Formula; Case; Functional; Remark; Result
free-standing InSe monolayer with Si at the In site; -; dielectric-dependent range-separated hybrid r²SCAN; -; "most stable charge with Fermi level in mid gap 1 e; highest stable charge 1 e; lowest stable charge -1 e"
β-Si3N4(0001) with 6.0 OH and 6.0 NH per nm²; reaction OH* + AcOH → OAc* + H2O (AcOH = acetic acid), 1.50 nm² cell; r²SCAN+rVV10; the slab has a lower form; "H-O distance at the transition state (a bond that the reaction forms) 1.20 Å; Si-O distance at the transition state (a bond that the reaction forms) 2.04 Å; O-H distance at the transition state (a bond that the reaction breaks) 1.21 Å; Si-O distance at the transition state (a bond that the reaction breaks) 1.82 Å; lower bound on the transition state's imaginary frequency 431 cm-1; zero-point correction to the transition-state energy (relative to the separated reactants) -0.06 eV"
the reaction SiH4* → SiH3* + H* on Si-terminated hexagonal MoSi2(10-11); -; optB88-vdW//rev-vdW-DF2; "the same calculation in rev-vdW-DF2 missed its lab check; the saddle is mainly another motion than the bond's breaking"; "activation barrier from the adsorbed reactant 0.30 eV; energy of the transition state relative to the gas-phase reactant 0.01 eV"
homogeneous gas reaction in which Ru(CO)4 oxidatively adds Si2H6 to afford Ru(SiH3)2(CO)4; -; r²SCAN-D4//ωB97X-D3(BJ); the same calculation in ωB97M-V missed its lab check on activation energies; activation enthalpy at 298 K (from separated reactants, singlet path) -19.6 kJ/mol